Crystal; Symmetry; System; Method; Formation energy with Fermi level in mid gap [eV]
OSn; Pmn21, No. 31; C substitutional on O, in the growth limit that most favours this defect; r²SCAN+rVV10 with HSE06 band edges; 3.75